{"compound": "Li2V3NbO8", "space_group": "Cc", "method": "r2SCAN", "net moment [μB/atom]": 0.00}
{"compound": "orthorhombic Na2CoGeO4", "space_group": "Pmn2_1, #31", "method": "PBE+U", "net moment [μB/atom]": 0.38}
{"compound": "trigonal NiB2O4F", "space_group": "P3_2, #145", "method": "PBE+U", "net moment [μB/atom]": 0.19}
{"compound": "orthorhombic VSnS4", "space_group": "Cmmm, #65", "method": "r2SCAN", "net moment [μB/atom]": 0.18}